DFT results

crystal & system & functional & remark & transition level below conduction band (0/-1) [eV] & transition level above valence band (0/-1) [eV] \\
\hline
N_O in low-density a-InGaZnO$_{4}$ (5.24 g/cm³) & at an O site with original Ga–O bonds of 1.86 and 1.90 Å and Zn–O bonds of 2.03 and 2.27 Å & DFT-r2SCAN & a learned potential made the glass; not checked against measurements, and a related check on crystals missed; a single hole may be bound too weakly; one site in one model & 1.00 & 0.34 \\